* near-interface N dangling bond with mixed back bonds (two Ga, one Al) for Si$_{3}$N$_{4}$ on polar-oriented Al$_{0.25}$Ga$_{0.75}$N, Si$_{3}$N$_{4}$/Al$_{0.25}$Ga$_{0.75}$N interface 2, nitrogen-polar (000$\bar{1}$) orientation of the Al$_{0.25}$Ga$_{0.75}$N, 1.1 Å into the Al$_{0.25}$Ga$_{0.75}$N: HISS (remark: one site in one model; shallow levels aren't counted) thermodynamically stable charge state for E$_{F}$ at the Al$_{0.25}$Ga$_{0.75}$N valence band maximum 0.00 e, q(E$_{F}$ = E$_{CBM}$), Al$_{0.25}$Ga$_{0.75}$N -1 e
* H interstitial defect near the Al$_{2}$O$_{3}$–Al$_{0.25}$Ga$_{0.75}$N(0001) interface, 1.4 Å into the amorphous Al2O3 from interface 1, the Ga face, (0001), of Al0.25Ga0.75N against Al2O3, bonded to 1 H at charge +1, bonded to 1 Al + 1 Ga at charge -1: DFT (r2SCAN) (remark: one site in one model; shallow levels aren't counted; the defect moves or rebonds away from this site; its depth differs with its charge) thermodynamically stable charge state for E$_{F}$ at the Al$_{0.25}$Ga$_{0.75}$N valence band maximum 1 e, q(E$_{F}$ = E$_{CBM}$), Al$_{0.25}$Ga$_{0.75}$N -1 e